DFT results

Hf₆PtAu [Pm3̄, #200]
functional: r2SCAN
compression modulus: 144 GPa

Fe₁₄ZnAl [P4/mmm, #123]
functional: r2SCAN
magnetic moment: 2.2 μ_B/atom

YNiCu [P6̄m2, #187]
functional: r2SCAN
plasma energy ħω_p: 4.67 eV
Fermi-surface rms average of vF: 4.59 ×10⁵ m/s
resistivity–mean free path product (ρλ): 11.2 ×10⁻¹⁶ Ω m²
lowest plasma frequency ωp: 4.05 eV
Drude plasma energy (maximum over directions): 4.95 eV
ρ × λ (best axis): 10.2 ×10⁻¹⁶ Ω m²

NbMnGaC [P-3m1]
functional: r2SCAN
per-atom electron population of the occupied Ga(4p) states: 2.2
occupied Ga 4p band center relative to the Fermi level: -3.39 eV
per-atom electron population of the occupied C(2p) states: 3.2
occupied C 2p band center relative to the Fermi level: -5.04 eV